Calculated properties

Formula & Space group & Method & Voigt–Reuss–Hill shear modulus [GPa] & Modulus of elasticity (Hill average) [GPa] & ν_VRH & Longitudinal acoustic velocity (polycrystalline average) [km/s] & Transverse wave speed c_T in a polycrystalline solid [km/s] & Debye temperature from elastic wave velocities [K] \\
\hline
barium strontium mercury antimonide (BaSrHgSb2) & Cmc21 & PET-OMat-S (machine-learned potential) & 13.88 & 35.37 & 0.275 & 2.699 & 1.504 & 150.7 \\